Simulation summary

Compound, Space group, System, Method, Result
scandium orthotantalate (ScTaO4), C2/m, temperature: 300, DFT-PBEsol, "maximum directional κ_lat at T = 300 K from the phonon BTE with PBEsol force constants 13.89 W/(m K); lowest directional lattice thermal conductivity at 300 K (PBEsol) 5.97 W/(m K); lattice thermal conductivity anisotropy ratio (max/min) at 300 K in PBEsol 2.3; κl,avg (300 K, isotopically pure, BTE, PBEsol) 9.20 W/(m K); mean relative phonon linewidth at 300 K (BTE, PBEsol) 2.0 %; ratio of off-diagonal to total phonon thermal conductivity at 300 K in a PBEsol BTE calculation 4 %"
m-zirconium(IV) oxide, -, temperature: 300, DFT-PBEsol, "maximum directional κ_lat at T = 300 K from the phonon BTE with PBEsol force constants 11.34 W/(m K); smallest principal value of the PBEsol BTE lattice thermal conductivity tensor at 300 K 8.42 W/(m K); max/min anisotropy ratio of κ_lat at 300 K from Boltzmann transport calculations using the PBEsol functional 1.35; κl,avg (300 K, isotopically pure, BTE, PBEsol) 10.19 W/(m K); average relative phonon linewidth at 300 K (PBEsol) 1.6 %; MFP above which phonons contribute half of κL at 300 K from the Boltzmann transport equation with PBEsol 24.2 nm"
2H-LiTaS2, P63/mmc, temperature: 300, DFT-PBEsol, "maximum directional κ_lat at T = 300 K from the phonon BTE with PBEsol force constants 19.35 W/(m K); smallest principal value of the PBEsol BTE lattice thermal conductivity tensor at 300 K 2.76 W/(m K); max/min anisotropy ratio of κ_lat at 300 K from Boltzmann transport calculations using the PBEsol functional 7.00; κl,avg (300 K, isotopically pure, BTE, PBEsol) 13.94 W/(m K); mean relative phonon linewidth at 300 K (BTE, PBEsol) 1.4 %; ratio of off-diagonal to total phonon thermal conductivity at 300 K in a PBEsol BTE calculation 1 %"
strontium tetrafluoroberyllate (SrBeF4), P2_1/c, temperature: 300, DFT-PBEsol, "maximum directional κ_lat at T = 300 K from the phonon BTE with PBEsol force constants 1.60 W/(m K); κl,avg (300 K, isotopically pure, BTE, PBEsol) 1.45 W/(m K); relative contribution of four-phonon processes to the scattering of heat-carrying modes at 300 K, from the Boltzmann transport equation with the PBEsol functional 16 %; MFP above which phonons contribute half of κL at 300 K from the Boltzmann transport equation with PBEsol 9.3 nm"